Calculated properties

PET-MAD-S 1.6 (machine-learned potential) run on La2Ta4Si3GeC2 (space group I4mm, no. 107) finished: shear modulus (Hill average) = 83.78 GPa, Young's modulus (Hill average) = 209.1 GPa, highest zone-centre vibration of the computed cell = 737.4 cm⁻¹, energy of mixing from LaTa2Si2C and LaTa2Ge2C in the P4/mmm structure = -1.010 meV/atom, Poisson's ratio (Hill average) = 0.248, longitudinal speed of sound in a polycrystal = 5.173 km/s
PET-MAD-S 1.6 (machine-learned potential) run on Mg2LaAs2 (space group P-3m1, no. 164) finished: shear modulus (Hill average) = 35.02 GPa, Young's modulus (Hill average) = 88.04 GPa, elastic constant C11 = 102.7 GPa, elastic constant C12 = 38.75 GPa, elastic constant C13 = 40.42 GPa, elastic constant C33 = 98.63 GPa
rigid-ion Morse (force field) run on Ba2MnO3 (space group C2/c, no. 15) (remark: not the ground state) finished: shear modulus (Hill average) = 27.28 GPa, Young's modulus (Hill average) = 71.07 GPa, Poisson's ratio (Hill average) = 0.303
EAM (force field) run on Zr5Fe4Co (space group P4/mmm, no. 123) finished: shear modulus (Hill average) = 52.78 GPa, Young's modulus (Hill average) = 140.7 GPa, elastic constant C11 = 174.3 GPa, elastic constant C12 = 123.4 GPa, elastic constant C13 = 123.8 GPa, elastic constant C33 = 174.1 GPa
SevenNet-l3i5 (machine-learned potential) run on LaHfNbN3 (space group P21/m, no. 11) finished: shear modulus (Hill average) = 84.60 GPa, Young's modulus (Hill average) = 221.8 GPa, Poisson's ratio (Hill average) = 0.311, longitudinal speed of sound in a polycrystal = 5.761 km/s, transverse speed of sound in a polycrystal = 3.019 km/s, elastic Debye temperature = 422.4 K
PET-OMat-S (machine-learned potential) run on ZrMnPt2 (space group I-4m2, no. 119) finished: shear modulus (Hill average) = 65.28 GPa, Young's modulus (Hill average) = 170.4 GPa, elastic constant C11 = 220.7 GPa, elastic constant C12 = 153.6 GPa, elastic constant C13 = 103.2 GPa, elastic constant C33 = 179.6 GPa
MACE-MPA-0 (machine-learned potential) run on Co2Ni2IrAl5 (space group C2/m, no. 12) finished: shear modulus (Hill average) = 83.75 GPa, Young's modulus (Hill average) = 218.9 GPa, highest zone-centre vibration of the computed cell = 358.9 cm⁻¹, energy of mixing from Co2Ni3Al5 and Co2Ir3Al5 in the C2/m structure = 0.633 meV/atom, Poisson's ratio (Hill average) = 0.306, longitudinal speed of sound in a polycrystal = 6.286 km/s
PET-OMat-S (machine-learned potential) run on Nb2MoGe6 (space group C222, no. 21) finished: shear modulus (Hill average) = 92.59 GPa, Young's modulus (Hill average) = 228.7 GPa, Poisson's ratio (Hill average) = 0.235, longitudinal speed of sound in a polycrystal = 5.713 km/s, transverse speed of sound in a polycrystal = 3.362 km/s, elastic Debye temperature = 438.8 K
PET-OMat-S (machine-learned potential) run on MoW5Si2 (space group P-4m2, no. 115) finished: shear modulus (Hill average) = 147.3 GPa, Young's modulus (Hill average) = 374.9 GPa, highest zone-centre vibration of the computed cell = 315.9 cm⁻¹, energy of mixing from Mo3Si and W3Si in the Pm-3n structure = -0.064 meV/atom, Poisson's ratio (Hill average) = 0.272, longitudinal speed of sound in a polycrystal = 5.652 km/s
PET-OMat-S (machine-learned potential) run on W2Mo5CrN8 (space group P3m1, no. 156) finished: shear modulus (Hill average) = 192.3 GPa, Young's modulus (Hill average) = 481.6 GPa, elastic constant C11 = 551.1 GPa, elastic constant C12 = 209.4 GPa, elastic constant C13 = 173.1 GPa, elastic constant C33 = 711.0 GPa
PET-OMAD-S (machine-learned potential) run on Mg2Hf2Pt4SbAs3 (space group C2, no. 5) finished: shear modulus (Hill average) = 37.12 GPa, Young's modulus (Hill average) = 100.7 GPa, highest zone-centre vibration of the computed cell = 273.1 cm⁻¹, energy of mixing from MgHfPt2Sb2 and MgHfPt2As2 in the I-42d structure = 9.168 meV/atom, Poisson's ratio (Hill average) = 0.356, longitudinal speed of sound in a polycrystal = 3.908 km/s
SevenNet-0 (machine-learned potential) run on Li2MgSnSe2S2 (space group Pc) finished: shear modulus (Hill average) = 12.64 GPa, Young's modulus (Hill average) = 33.33 GPa, highest zone-centre vibration of the computed cell = 321.1 cm⁻¹, energy of mixing from Li2MgSnS4 and Li2MgSnSe4 in the Pc structure = -1.457 meV/atom, Poisson's ratio (Hill average) = 0.319, longitudinal speed of sound in a polycrystal = 3.854 km/s